DFT results

With DFT-PBEsol, we obtain for PtReHf₂ (Cmmm, orthorhombic) a bulk modulus of 211 GPa.

Calculations on a substitutional Lu impurity at the Y site in Rh₄Y₂MgP₃ (C222, orthorhombic) (1/6 substitution) with r2SCAN+SOC yield a density of states within about 0.4 eV of the Fermi level of 0.407 states/eV per atom.